DFT results

1. AsBa₄O₁₄Sb₃ (C2/m, #12): DFT-r2SCAN mean separation ⟨d⟩ between antimony and its 6 closest neighbors 2.016 Å, mean separation ⟨d⟩ between arsenic and its 6 closest neighbors 1.899 Å
2. Bi₃SbTe₆ (Cm, #8): r2SCAN+D3(BJ) mean separation ⟨d⟩ between antimony and its 6 closest neighbors 3.096 Å, mean separation ⟨d⟩ between bismuth and its 6 closest neighbors 3.149 Å